Crystal & Symmetry & Case & Functional & Result \\
\hline
WP (tungsten phosphide) & P$\bar{6}$m2 & (11$\bar{2}$0) surface plane, thickness t = 9.6 Å & PBEsol & avg. NN distance r$_{NN}$ 2.422 Å; slab thickness between the outermost nuclei 8.473 Å; shortest interatomic distance 2.366 Å \\
Ga$_{5}$N$_{2}$P$_{2}$As(11$\bar{2}$0) surface & R3m & thickness t = 7.2 Å & LDA & avg. NN distance r$_{NN}$ 2.067 Å; slab thickness between the outermost nuclei 6.573 Å; shortest interatomic distance 1.853 Å \\
SnGe3Te4 & Cm & (010) surface, 4.2 Å film & PBEsol & avg. NN distance r$_{NN}$ 2.786 Å; slab thickness between the outermost nuclei 2.312 Å; shortest interatomic distance 2.761 Å \\
hcp germanium(0001) surface & - & thickness t = 7.5 Å & PBEsol & avg. NN distance r$_{NN}$ 2.913 Å; slab thickness between the outermost nuclei 4.887 Å; shortest interatomic distance 2.913 Å \\
NiRu(101) surface & P4/mmm & thickness t = 12.7 Å & PBE & avg. NN distance r$_{NN}$ 2.534 Å; slab thickness between the outermost nuclei 10.54 Å; shortest interatomic distance 2.479 Å \\
ordered Zr$_{0.5}$Ti$_{0.5}$O$_{2}$(100) surface & C2/m & thickness t = 15.2 Å & PBEsol & avg. NN distance r$_{NN}$ 1.962 Å; slab thickness between the outermost nuclei 14.06 Å; shortest interatomic distance 1.898 Å \\
PdTa$_{2}$S$_{3}$Se$_{3}$ & Cm & 2D sheet, layer count 2 & PBE+D3(BJ) & avg. NN distance r$_{NN}$ 2.448 Å; out-of-plane distance between the outermost atoms 9.739 Å; average layer spacing d$_{avg}$ 5.961 Å \\
ordered Sc$_{0.6}$Al$_{0.4}$N(010) surface & Immm & thickness t = 6.6 Å & PBE & avg. NN distance r$_{NN}$ 2.118 Å; slab thickness between the outermost nuclei 4.435 Å; shortest interatomic distance 2.075 Å \\
ordered W$_{0.5}$Mo$_{0.5}$(100) surface & Cmmm & thickness t = 6.3 Å & PBEsol & avg. NN distance r$_{NN}$ 2.598 Å; slab thickness between the outermost nuclei 4.432 Å; shortest interatomic distance 2.591 Å \\
SnPbSTe & Cm & (010) surface, 4.4 Å film & PBE & avg. NN distance r$_{NN}$ 2.741 Å; slab thickness between the outermost nuclei 2.128 Å; shortest interatomic distance 2.612 Å \\
RuNi$_{3}$(100) surface & Pmmn & thickness t = 6.2 Å & PBEsol & avg. NN distance r$_{NN}$ 2.456 Å; slab thickness between the outermost nuclei 4.050 Å; shortest interatomic distance 2.434 Å \\
IrO2 & P42/mnm & (100) surface, 9.0 Å film & PBEsol & avg. NN distance r$_{NN}$ 1.951 Å; slab thickness between the outermost nuclei 8.695 Å; shortest interatomic distance 1.939 Å \\
HfN (hafnium nitride) & P6$_{3}$/mmc & (10$\bar{1}$0) surface plane, thickness t = 8.1 Å & PBEsol & avg. NN distance r$_{NN}$ 2.195 Å; slab thickness between the outermost nuclei 6.774 Å; shortest interatomic distance 2.161 Å \\
IrSi & P213 & (001) surface, 4.7 Å film & r²SCAN & avg. NN distance r$_{NN}$ 2.393 Å; slab thickness between the outermost nuclei 2.907 Å; shortest interatomic distance 2.390 Å \\
Sn4As3 & R-3m & (10-11) surface, 7.2 Å film & PBE & avg. NN distance r$_{NN}$ 2.779 Å; slab thickness between the outermost nuclei 5.982 Å; shortest interatomic distance 2.722 Å \\
YSc4N5 & I4/m & (110) surface, 20.4 Å film & PBEsol & avg. NN distance r$_{NN}$ 2.164 Å; slab thickness between the outermost nuclei 19.25 Å; shortest interatomic distance 1.980 Å \\
ZnWO4 & C2/c & sheet, 2 layers & rVV10 & avg. NN distance r$_{NN}$ 1.868 Å; out-of-plane distance between the outermost atoms 10.87 Å; average layer spacing d$_{avg}$ 6.368 Å \\
HfZrTiN$_{3}$(010) surface & Imm2 & thickness t = 6.7 Å & r²SCAN & avg. NN distance r$_{NN}$ 2.156 Å; slab thickness between the outermost nuclei 4.633 Å; shortest interatomic distance 2.033 Å \\
TiSn$_{2}$Se$_{6}$ & R$\bar{3}$ & 2D sheet, 1-layer & PBE+D3(BJ) & avg. NN distance r$_{NN}$ 2.622 Å; out-of-plane distance between the outermost atoms 3.150 Å; a 6.490 Å \\
GeSiO$_{3}$ & - & 2D sheet & PBEsol & avg. NN distance r$_{NN}$ 1.825 Å; out-of-plane distance between the outermost atoms 4.047 Å; a 4.659 Å; mean Si–neighbor distance (6 nearest neighbors) 1.787 Å \\
MnP-type platinum silicide(100) surface & - & thickness t = 11.2 Å & PBEsol & avg. NN distance r$_{NN}$ 2.389 Å; slab thickness between the outermost nuclei 10.12 Å; shortest interatomic distance 2.338 Å \\
In$_{3}$Ga$_{3}$Se$_{2}$Te$_{4}$ & Cm & 2D sheet, 1-layer & r2SCAN+D3(BJ) & avg. NN distance r$_{NN}$ 2.611 Å; out-of-plane distance between the outermost atoms 5.394 Å; a 4.090 Å; b-axis lattice constant 24.33 Å \\
GeSb & Fm-3m & (001) surface, 14.3 Å film & PBEsol & avg. NN distance r$_{NN}$ 2.772 Å; slab thickness between the outermost nuclei 11.38 Å; shortest interatomic distance 2.726 Å \\
Ti3Sn & Pm-3m & (111) surface, 7.2 Å film & PBE & avg. NN distance r$_{NN}$ 2.856 Å; slab thickness between the outermost nuclei 5.311 Å; shortest interatomic distance 2.831 Å \\